YInAlN3 [P3m1] / PBEsol / min. optical phonon freq. at Γ (imag. as negative): 105.6 cm-1 / average high-frequency dielectric constant: 8.358
GaInAsSb [No. 25], +3% biaxial strain in the (001) plane / PBEsol / min. optical phonon freq. at Γ (imag. as negative): 48.39 cm-1
NiZr2 [No. 140] / MACE-MPA-0 (machine-learned potential) / min. optical phonon freq. at Γ (imag. as negative): 81.02 cm-1
TaBe2 [No. 227] / PET-OMAD-S (machine-learned potential) / min. optical phonon freq. at Γ (imag. as negative): 159.2 cm-1